Rb3Bi (P63/mmc): theory against experiment

### Lattice constant a
| source | value | notes |
|---|---|---|
| PBE | 6.537 Å | calculated |
| measured | 6.42 Å | Na3As type, low-temperature phase, below 503 K |

### Lattice constant c
| source | value | notes |
|---|---|---|
| PBE | 11.59 Å | calculated |
| measured | 11.46 Å | Na3As type, low-temperature phase, below 503 K |